Simulation summary

At the r2SCAN meta-GGA level, Ba5 Ca2 O15 Ta3 (I4/m) shows a net magnetic moment μ of 0.04 Bohr magnetons per atom. At the r2SCAN meta-GGA level, Cu2 Li2 O6 Po1 (C2/m) shows a net magnetic moment μ of 0.00 Bohr magnetons per atom.